DFT results

| Compound | Symmetry | Functional | Result |
|---|---|---|---|
| orthorhombic BiCa$_3$Sb | #59 | r2SCAN shifted to the HSE06 gap + spin-orbit coupling | refractive index at long wavelengths 3.14; electronic permittivity 9.84; refractive index at 589 nm 3.90; birefringence at long wavelengths 0.132; birefringence at 589 nm 0.364; onset of direct absorption at 1 per μm 1.46 eV |
| La2CuGe2 | C2/m | r2SCAN meta-GGA | mean Bader charge (La) 1.36 e; mean Bader charge (Cu) -0.46 e; mean Bader charge (Ge) -1.12 e |
| monoclinic In$_5$Bi$_3$S$_{12}$ | #12 | r2SCAN meta-GGA | electrons per atom (filled shells, Bi 6s) 1.9; band centre from the valence band top (filled shells, Bi 6s) -9.95 eV; electrons per atom (filled shells, Bi 6p) 2.2; electrons per atom (filled shells, In 5s) 0.9; band centre from the valence band top (filled shells, In 5s) -5.88 eV; electrons per atom (filled shells, In 5p) 1.5 |
| tetragonal Pd$_3$SrP | #129 | r2SCAN meta-GGA | resistivity times mean free path along worst axis 22.8 ×10⁻¹⁶ Ω m² |
| orthorhombic Sn$_3$Zn$_2$Ba$_2$ | #63 | r2SCAN meta-GGA | plasma frequency 2.24 eV; rms Fermi velocity 4.06 ×10⁵ m/s; resistivity times mean free path 45.4 ×10⁻¹⁶ Ω m²; lowest plasma frequency 1.72 eV; highest plasma frequency 2.84 eV; resistivity times mean free path along best axis 31.5 ×10⁻¹⁶ Ω m² |
| tetragonal InPt$_6$Mo | #123 | r2SCAN meta-GGA | quadrupole coupling size (In) 35.9 MHz; highest NQR line (In) 5.98 MHz |
| monoclinic MoCs$_2$Cl$_4$F$_2$ | #12 | r2SCAN+U+rVV10 shifted to the HSE06 gap | refractive index at 589 nm (at 9° from a) 1.71; refractive index at 589 nm (along b) 1.80; refractive index at 589 nm (nearly perpendicular to the ab plane) 1.88 |
| Cs2RbNpBr6 | P21/c | r2SCAN+rVV10 | sizes of spin moments (with spin-orbit coupling, Np) 3.63 μB; net spin moment (with spin-orbit coupling) 3.88 μB per formula unit |
| orthorhombic C3H7CdNO6 | Pna2_1, orthorhombic | r2SCAN+rVV10 | computed band gap 5.3 eV |
| cubic TiAg$_3$RbSe$_4$ | #215 | r2SCAN + spin-orbit coupling | valence split off energy 0.051 eV; valence spin splitting 0.00 meV; conduction spin splitting 0.00 meV |
| monoclinic PdSrP$_6$ | #12 | r2SCAN meta-GGA | r2SCAN gap without the coupling 0.26 eV |
| Mn4Pd5Pt4 | I4/m | r2SCAN meta-GGA | volume 15 Å³/atom |
| monoclinic H$_6$O$_2$ZrF$_6$ | #15 | r2SCAN+rVV10 | electron density of states mass 29 m_e; effective density of conduction states at 300 K 3.9e+21 per cm³; distance to the next conduction band 0.00 eV; hole mass 19 m_e; hole density of states mass 25 m_e; effective density of valence states at 300 K 3.2e+21 per cm³ |
| orthorhombic CrAlBa$_2$Te$_5$ | #36 | r2SCAN+rVV10 | net moment 0.0 μB/atom |
| triclinic C$_{11}$H$_{12}$N$_2$S | #2 | r2SCAN+rVV10 | mean Bader basin volume (C) 9.4 Å³; mean Bader basin volume (H) 6.5 Å³; mean Bader basin volume (N) 13.4 Å³; mean Bader basin volume (S) 24.1 Å³ |
| hexagonal NiS (nickel(II) sulfide) | #176 | r2SCAN meta-GGA | colour CIELAB (L*) 82; colour CIELAB (a*) -2; colour CIELAB (b*) 5; colour CIELAB (C*) 6 |